DFT results

At the HSE06 (partly with r2SCAN force constants) + T-matrix and Boltzmann transport level, Fe_C in 3C-SiC (net charge +3, 3 unpaired e⁻, Fe relaxes off-site to a V-Fe_i-like complex, 1E20 defects/cc, no scattering by free electrons or holes) (remark: the same calculation in r2SCAN missed its lab check on dopants that give free carriers; the defect's scattering is probably a little low; leaves out scattering by the defect's spin or reorientation; from a small supercell, whose images affect the defect strongly) shows an average inverse relaxation time for phonon-defect scattering at 2 THz (force-constant change ΔK only) of 0.50 ns⁻¹, an average inverse relaxation time for phonon-defect scattering at 3 THz (force-constant change ΔK only) of 3.7 ns⁻¹, an average inverse relaxation time for phonon-defect scattering at 4 THz (force-constant change ΔK only) of 26 ns⁻¹, an average inverse relaxation time for phonon-defect scattering at 6 THz (force-constant change ΔK only) of 150 ns⁻¹, an average inverse relaxation time for phonon-defect scattering at 8 THz (force-constant change ΔK only) of 190 ns⁻¹ and an average inverse relaxation time for phonon-defect scattering at 12 THz (force-constant change ΔK only) of 150 ns⁻¹.

At the HSE06 (partly with r2SCAN force constants) + T-matrix and Boltzmann transport level, F_Te in ZnTe (space group No. 216) (charge state +1, off-center F, free-carrier scattering neglected, defect concentration 1×10²⁰ cm⁻³) (remark: the same calculation in r2SCAN missed its lab check on dopants that give free carriers; the defect's scattering is probably a little low) shows an average inverse relaxation time for phonon-defect scattering at 0.5 THz (force-constant change ΔK only) of 0.89 ns⁻¹, an average inverse relaxation time for phonon-defect scattering at 1 THz (force-constant change ΔK only) of 69 ns⁻¹, an average inverse relaxation time for phonon-defect scattering at 1.5 THz (force-constant change ΔK only) of 70 ns⁻¹ and an average inverse relaxation time for phonon-defect scattering at 2 THz (force-constant change ΔK only) of 72 ns⁻¹.

At the r2SCAN + T-matrix and Boltzmann transport level, Co on In's site in ZnInGaO4 (space group R3m) (ordered model, charge +1, 1 unpaired electron, no free-carrier scattering, 1e20 defects/cm³) (remark: this method missed its lab check on dopants that give free carriers; the defect's scattering is probably a little low; leaves out scattering by the defect's spin or reorientation; the change in the bonds probably reaches beyond the atoms calculated; the real, disordered material conducts heat much less well) shows an average inverse relaxation time for phonon-defect scattering at 0.5 THz (force-constant change ΔK only) of 0.014 ns⁻¹, an average inverse relaxation time for phonon-defect scattering at 1 THz (force-constant change ΔK only) of 0.21 ns⁻¹, an average inverse relaxation time for phonon-defect scattering at 1.5 THz (force-constant change ΔK only) of 1.2 ns⁻¹, an average inverse relaxation time for phonon-defect scattering at 2 THz (force-constant change ΔK only) of 3.1 ns⁻¹, an average inverse relaxation time for phonon-defect scattering at 3 THz (force-constant change ΔK only) of 38 ns⁻¹ and an average inverse relaxation time for phonon-defect scattering at 4 THz (force-constant change ΔK only) of 56 ns⁻¹.

According to HSE06 (partly with r2SCAN force constants) + T-matrix and Boltzmann transport, Zn_i in rock-salt MgO (with 1 × 10²⁰ cm⁻³ of charge-neutral defects) (remark: the same calculation in r2SCAN missed its lab check) has an average inverse relaxation time for phonon-defect scattering at 2 THz (force-constant change ΔK only) of 5.3 ns⁻¹, an average inverse relaxation time for phonon-defect scattering at 3 THz (force-constant change ΔK only) of 33 ns⁻¹, an average inverse relaxation time for phonon-defect scattering at 4 THz (force-constant change ΔK only) of 330 ns⁻¹, an average inverse relaxation time for phonon-defect scattering at 6 THz (force-constant change ΔK only) of 280 ns⁻¹, an average inverse relaxation time for phonon-defect scattering at 8 THz (force-constant change ΔK only) of 290 ns⁻¹ and an average inverse relaxation time for phonon-defect scattering at 12 THz (force-constant change ΔK only) of 320 ns⁻¹.